First-principles data

r2SCAN ΔSCF on r2SCAN+rVV10 geometries run on a-SiO2 (4.1 Si-CH3/nm²), C atom (bonded to 3 H and C; C-C 1.50 Å) of intact adsorbed AlMe2(OiPr), coverage 0.69 per nm² (remark: not checked against measurements; one small patch, and a learned potential made the glass) finished: shift in carbon 1s binding energy from that of carbon bonded to 3 H and one C in gaseous dimethylaluminium isopropoxide = -0.85 eV, initial-state part of the C 1s shift (relative to C bonded to 3 H and C in gaseous AlMe2(OiPr)) = 0.19 eV, final-state (screening) part of the C 1s shift (relative to C bonded to 3 H and C in gaseous AlMe2(OiPr)) = -1.04 eV